Computed values

* Sc3In in contact with Ga2AsP(110): r2SCAN with HSE06 band edges (remark: this method failed its lab check) electron Schottky barrier 0.84 eV, hole Schottky barrier 0.97 eV
* HfNi2Ga on 6H-SiC(000-1): r2SCAN with HSE06 band edges (remark: this method failed its lab check) electron Schottky barrier 1.33 eV, hole Schottky barrier 1.58 eV